bulk GaAs (F-43m) in which 1.56% of the gallium sites are occupied by zinc (impurity density 3.4×10²⁰ cm⁻³), periodically repeated neutral dopants, lattice constants fixed at the undoped r2SCAN values, no SOC by r²SCAN (remark: not checked against measurements) => number of free holes per dopant 1
SiGe (space group F-43m) doped with Tl to 1.5×10²¹ cm⁻³ (6.25% substitution of Ge), non-SOC calculation, ordered alloy host at its undoped r2SCAN lattice constants, periodic neutral impurity array by LAK on r2SCAN geometries (remark: not checked against measurements) => number of free holes per dopant 1
SiGe (F-43m) with B on 0.926% of the Ge sites (2.2×10²⁰ cm⁻³), ordered alloy, periodic array of neutral dopants, at the undoped r2SCAN lattice, no spin-orbit coupling by r²SCAN (remark: not checked against measurements) => number of free holes per dopant 1
Ga-doped 3C-SiC (F-43m) with 3.12% of the Si sites substituted (1.5×10²¹ cm⁻³), periodically repeated neutral dopants, lattice constants fixed at the undoped r2SCAN values, no SOC by r²SCAN (remark: not checked against measurements) => number of free holes per dopant 1